SnCaSe₂ [P4/mmm, no. 123] by SCAN+rVV10 (remark: doubtful) => excess enthalpy over a mechanical mixture of Fm3̄m SnSe and Fm3̄m CaSe -3.491 meV per atom